First-principles data

Sn_1 on monolayer MoS2; transition-state theory on r²SCAN+rVV10 (remark: this method missed its lab check on barriers; functionals disagree on its spin); rate per path of hopping in the easiest direction (25 °C): 1.6e+08 s⁻¹; rate per path of hopping in the easiest direction (100 °C): 7.3e+08 s⁻¹; rate per path of hopping in the easiest direction (250 °C): 4.1e+09 s⁻¹; rate per path of hopping in the easiest direction (400 °C): 1.1e+10 s⁻¹
a single Na adatom on Cu(100); transition-state theory on RPBE with r²SCAN+rVV10's prefactor (remark: the same calculation in r2SCAN+rVV10 missed its lab check on barriers; only a scale, as the barrier is under 3 kT); rate per path of hopping in the easiest direction (100 °C): 1.4e+11 s⁻¹; rate per path of hopping in the easiest direction (250 °C): 2.9e+11 s⁻¹; rate per path of hopping in the easiest direction (400 °C): 4.4e+11 s⁻¹
isolated Cu adatom on 2 ML of pseudomorphic Re on Ru(0001); transition-state theory on r²SCAN+rVV10 (remark: not checked against measurements; the added element's arrangement is assumed); rate per path of hopping in the easiest direction (25 °C): 5.5e+09 s⁻¹; rate per path of hopping in the easiest direction (100 °C): 1.8e+10 s⁻¹; rate per path of hopping in the easiest direction (250 °C): 7.1e+10 s⁻¹
lone aluminum adatom on otherwise adsorbate-free β-Mo2N(001); transition-state theory on RPBE with rev-vdW-DF2's prefactor (remark: the same calculation in r2SCAN+rVV10 missed its lab check on barriers); rate per path of hopping in the easiest direction (25 °C): 0.84 s⁻¹; rate per path of hopping in the easiest direction (100 °C): 330 s⁻¹; rate per path of hopping in the easiest direction (250 °C): 300000 s⁻¹; rate per path of hopping in the easiest direction (400 °C): 1.3e+07 s⁻¹